Formula  Symmetry  Case  Functional  Remark  Result
trinickel aluminide  Pm-3m  V_Al–C complex, nearest neighbors of C: 6 Ni  r2SCAN  not checked against measurements; run without spin, though r2SCAN would give the crystal moments  ZPE-uncorrected E_bind(C_i–vacancy) with attraction taken as positive 0.19 eV; E_b of interstitial C to the vacancy (with ZPE, E_b > 0 for attraction) 0.19 eV
copper dialuminide  I4/mcm  V_Cu–C complex, nearest neighbors of C: 5 Al  PBEsol on rescaled r²SCAN geometries  not checked against measurements  ZPE-uncorrected E_bind(C_i–vacancy) with attraction taken as positive 0.38 eV; trapping energy of interstitial carbon at the vacancy (positive if trapping is favourable, including r2SCAN zero-point energy) 0.38 eV
NiAl  Pm-3m  C trapped at a vacancy of Ni, C next to 1 Ni and 4 Al  r²SCAN+rVV10 on rescaled r²SCAN geometries  not checked against measurements  ZPE-uncorrected E_bind(C_i–vacancy) with attraction taken as positive 0.48 eV; trapping energy of interstitial carbon at the vacancy (positive if trapping is favourable, including r2SCAN zero-point energy) 0.50 eV
palladium  Fm-3m  C at a vacancy trap site, nearest neighbors of C: 5 Pd  PBEsol on rescaled r²SCAN geometries  not checked against measurements; run without spin, though r2SCAN would give the crystal moments; a site further from the vacancy may bind it more  ZPE-uncorrected E_bind(C_i–vacancy) with attraction taken as positive 0.02 eV; trapping energy of interstitial carbon at the vacancy (positive if trapping is favourable, including r2SCAN zero-point energy) 0.01 eV
platinum  Fm-3m  C at a vacancy trap site, nearest neighbors of C: 5 Pt  RPBE on rescaled r²SCAN geometries  not checked against measurements; run without spin, though r2SCAN would give the crystal moments  ZPE-uncorrected E_bind(C_i–vacancy) with attraction taken as positive 0.22 eV; trapping energy of interstitial carbon at the vacancy (positive if trapping is favourable, including r2SCAN zero-point energy) 0.24 eV
dinickel silicide  Pnma  V_Ni–C complex, most stable of the nonequivalent Ni vacancy sites, C with 3 Ni and 3 Si neighbors  r²SCAN+rVV10 on rescaled r²SCAN geometries  not checked against measurements  ZPE-uncorrected E_bind(C_i–vacancy) with attraction taken as positive 0.41 eV; trapping energy of interstitial carbon at the vacancy (positive if trapping is favourable, including r2SCAN zero-point energy) 0.44 eV
TaN  P-6m2  C trapped at a vacancy of Ta, C next to 1 N, host N displaced off the lattice sites  r²SCAN+rVV10 on rescaled r²SCAN geometries  not checked against measurements  ZPE-uncorrected E_bind(C_i–vacancy) with attraction taken as positive 3.06 eV; trapping energy of interstitial carbon at the vacancy (positive if trapping is favourable, including r2SCAN zero-point energy) 3.07 eV
TiSi  Pnma  C trapped at a vacancy of Si, C next to 7 Ti and 2 Si  r²SCAN+rVV10 on rescaled r²SCAN geometries  not checked against measurements  ZPE-uncorrected E_bind(C_i–vacancy) with attraction taken as positive 2.55 eV; trapping energy of interstitial carbon at the vacancy (positive if trapping is favourable, including r2SCAN zero-point energy) 2.61 eV
Ru  P63/mmc  C trapped at a vacancy, C next to 5 Ru  PBEsol on rescaled r²SCAN geometries  not checked against measurements  ZPE-uncorrected E_bind(C_i–vacancy) with attraction taken as positive 0.97 eV; trapping energy of interstitial carbon at the vacancy (positive if trapping is favourable, including r2SCAN zero-point energy) 0.98 eV